First-principles data

According to HSE06, the C$_\text{Si}$–N$_\text{C}$ center in 4H-carborundum (in its lowest form at each charge) (remark: not checked against measurements) has a hydrostatic strain-induced shift in formation energy for charge state q = 0 at ΔV/V = -1.5% of -168 meV, a hydrostatic strain-induced shift in formation energy for charge state q = 0 at ΔV/V = +1.5% of 160 meV, an E$_{form}$(ε$_{biax}$ = -2%) − E$_{form}$(ε$_{biax}$ = 0), (001) plane, q = 0 of -284 meV, an E$_{form}$(ε$_{biax}$ = +2%) − E$_{form}$(ε$_{biax}$ = 0), (001) plane, q = 0 of 195 meV, a formation enthalpy change of the defect in charge state 0 with uniaxial loading along [100] to -1% strain, preferred orientation of -167 meV and a formation enthalpy change of the defect in charge state 0 with uniaxial loading along [100] to +1% strain, preferred orientation of -17 meV.